First-principles data

formula; space group; case; functional; remark; result
trigonal C3 Hf1 Ta1 V1; P3m1; -; r2SCAN; -; average DOS within approximately ±0.4 eV of the Fermi level 0.298 states/eV per atom
trigonal Hf6 Ni1 Te2; P31m; selenium atom occupying a tellurium lattice site (SeTe), 1 in 6; AM05; -; average DOS within approximately ±0.4 eV of the Fermi level 0.654 states/eV per atom
Zr3Ag3S8; R-3m; -; PBEsol; -; average DOS within approximately ±0.4 eV of the Fermi level 0.278 states/eV per atom
V4Mo2MnFe; Pmm2; -; LDA; doubtful: the average over energy may be far from the value at the Fermi level itself, and can even change the other way; average DOS within approximately ±0.4 eV of the Fermi level 0.782 states/eV per atom
monoclinic Mn1 Pd8 V2; C2/m; -; r2SCAN; -; "average DOS within approximately ±0.4 eV of the Fermi level 0.788 states/eV per atom; near-E_F spin polarization 32.50 %; largest on-site spin moment 4.312 μ_B"
monoclinic In1 N1 Zr4; P2/m; neutral native zirconium interstitial (Zrᵢ), 24-atom cell; rev-vdW-DF2; doubtful: the average over energy may be far from the value at the Fermi level itself, and can even change the other way; average DOS within approximately ±0.4 eV of the Fermi level 0.768 states/eV per atom
rhombohedral Ga3 Ge1 Pd4; R3; lead atom occupying a gallium lattice site (PbGa), 1 in 12; HSE06; -; average DOS within approximately ±0.4 eV of the Fermi level 0.213 states/eV per atom
tetragonal Nb1 Se1 Ti1; P4/nmm; bromine atom occupying a selenium lattice site (BrSe), 1 in 8; r2SCAN+D3(BJ)-ATM; -; average DOS within approximately ±0.4 eV of the Fermi level 0.573 states/eV per atom
rhombohedral Bi3 In3 Se8; R3̄m; lead atom occupying a bismuth lattice site (PbBi), 1 in 6; OFR2; -; average DOS within approximately ±0.4 eV of the Fermi level 0.206 states/eV per atom
Zr2S3; R-3; Hf substituting for Zr (site 2 of 3), 1 in 16; LDA; -; average DOS within approximately ±0.4 eV of the Fermi level 0.460 states/eV per atom
cubic Ni4 Rh1 Ta1; F4̄3m; neutral missing rhodium atom (VRh), 24-atom cell; r2SCAN; -; average DOS within approximately ±0.4 eV of the Fermi level 1.014 states/eV per atom
orthorhombic Ru1 Ta11; Immm; -; r2SCAN; -; average DOS within approximately ±0.4 eV of the Fermi level 1.007 states/eV per atom